Ta4GeC2As (space group P-6m2); r2SCAN; Drude plasma energy ħΩ_p: 4.31 eV; √⟨v_F²⟩: 6.60 ×10⁵ m/s; electrical resistivity times electron MFP: 18.9 ×10⁻¹⁶ Ω m²; lowest Drude plasma frequency: 4.13 eV; largest principal plasma frequency: 4.63 eV; resistivity–mean free path product along the best axis: 16.2 ×10⁻¹⁶ Ω m²